[RPBE on r2SCAN geometries] Ta in Im-3m, coherent twin boundary on (112), after sliding sideways from the ideal structure, under 2% compressive biaxial strain in the plane (remark: not checked against measurements): fault energy = 237 mJ/m²
[r2SCAN-D4//PBE0-D3(BJ)] gas-phase reaction P(NEtMe)3 → P(NEtMe)2 + NEtMe (remark: not checked against measurements): bond dissociation enthalpy at 298 K = 252.3 kJ/mol
[CCSD(T)//PBE0-D3(BJ)] gas-phase reaction Si(OiPr)4 → Si(OH)(OiPr)3 + propene (remark: not checked against measurements): activation enthalpy at 298 K (one step) = 256.7 kJ/mol
[r2SCAN on r2SCAN+rVV10 geometries] bare, unpassivated amorphous InGaZnO4, In atom (bonded to 2 C and N, and to O of the surface) of intact adsorbed (3-dimethylaminopropyl)dimethylindium, θ = 0.86 nm⁻² (remark: one small patch, and a learned potential made the glass; partly dissociated, with a bond stretched by over 18%; at best metastable, as a reacted form is lower): Bader charge of In (ground state) = 1.40 e, Bader charge of In (with the core hole, counting its charge) = 1.77 e, adsorbate's gain of Bader electrons with the core hole (which overstates the charge transfer) = 0.17